PdAu₂ (R-3m), (10-11) face, thickness t = 13.5 Å; DFT-r2SCAN; vacuum work function 5.09 eV
Ba₂Ir₃O₉ (I23), La atom occupying a Ba lattice site (La_Ba), 1 of 4 replaced; DFT-HSE06 (remark: doubtful: the cell isn't fully relaxed); density of states within about 0.4 eV of the Fermi energy 0.275 states/eV per atom